compound; symmetry; system; method; result
W3B2; Cmmm; -; r²SCAN; bulk modulus 350 GPa
CaZn11; I4_1/amd; (001) facet; r²SCAN; surface energy 1.1 J/m²